Simulation summary

Compound & Space group & System & Functional & Remark & Result \\
\hline
zinc-blende ZnS & F-43m & Al on Zn's site next to interstitial H, in its lowest form at each charge & HSE06 & the pair may not be bound; it may have changed its form; not checked against measurements & E_f(ε) − E_f(0) for charge state q = +2 with EF at the VBM, biaxial strain ε = -2% in the (001) plane, most favorable orientation 217 meV \\
elemental silicon & - & (Se(Si)–Cl(i)) defect complex, minimum-energy configuration at every charge state & HSE06 & it may have changed its form & E_f(ε) − E_f(0) for charge state q = +1 with EF at the VBM, biaxial strain ε = -2% in the (001) plane, most favorable orientation 393 meV \\
c-boron nitride & - & (C(B)–Mg(B)) defect complex, minimum-energy configuration at every charge state & HSE06 & a charge isn't stable at this strain; not checked against measurements & E_f(ε) − E_f(0) for charge state q = -2 with EF at the VBM, biaxial strain ε = -2% in the (001) plane, most favorable orientation 778 meV \\